Simulation summary

DD-PBE0 on HSE06 geometries run on alpha-quartz SiO2 [P3221], interstitial Ag, charge 0, spin 1/2, about C2 symmetry, nucleus: O with 2 Si at 1.61 to 1.71 Å, 2.58 Å from the atom with the most spin, mean of 2 alike (remark: this charge is never the stable one) finished: isotropic ¹⁷O hyperfine coupling a = -131 MHz, axial ¹⁷O hyperfine coupling b (A∥ = a + 2b) = -22.7 MHz, quadrupole coupling eQVzz/h of ¹⁷O = -5.08 MHz, net spin on the atom (in its Voronoi cell) = 0.146 electrons